Calculated properties

* Zr-Ru-Pt-Bi compound Zr2RuPtBi2 [I-42d, no. 122]: r2SCAN shifted to the HSE06 gap index of refraction at 589 nm for light polarized perpendicular to the c-axis 5.56, index of refraction along c at a wavelength of 589 nm 5.79
* bismuth gallium iridium sulfide (BiGaIr2S6) [P21/m, no. 11]: r2SCAN shifted to the HSE06 gap n(589 nm) at 11° from c 3.56, refractive index at 589 nm for light polarized at 37° to a 3.88, nb(589 nm) 4.06
* Zr3Br4Cl2 [P3m1]: r2SCAN+rVV10 shifted to the HSE06 gap index of refraction at 589 nm for light polarized perpendicular to the c-axis 5.19, index of refraction along c at a wavelength of 589 nm 2.52
* potassium sodium praseodymium chloride (KNa2PrCl6) [R3, no. 146]: r2SCAN+rVV10 shifted to the HSE06 gap index of refraction at 589 nm for light polarized perpendicular to the c-axis 1.66, index of refraction along c at a wavelength of 589 nm 1.65
* Hg2S4Si [I-42m, no. 121]: r2SCAN+rVV10 shifted to the HSE06 gap index of refraction at 589 nm for light polarized perpendicular to the c-axis 2.73, index of refraction along c at a wavelength of 589 nm 2.68
* potassium metaphosphate [P21/c, no. 14]: r2SCAN shifted to the HSE06 gap nb(589 nm) 1.51, refractive index at 589 nm for light polarized at 47° to a 1.51, n(589 nm) at 22° from c 1.53 [measured: KPO3 (phase not stated): refractive index 1.465 (at 589 nm, in the basal plane)]
* rubidium bismuth oxide (RbBiO2) [C2/c, no. 15]: r2SCAN shifted to the HSE06 gap nb(589 nm) 1.96, refractive index (589 nm, nearly ⊥ bc plane) 2.01, n(589 nm) at 4° from c 2.15
* As2NPSr6 [P21/c, no. 14]: r2SCAN+rVV10 shifted to the HSE06 gap refractive index (589 nm, nearly ⊥ bc plane) 3.06, n(589 nm) at 4° from c 3.20, nb(589 nm) 3.33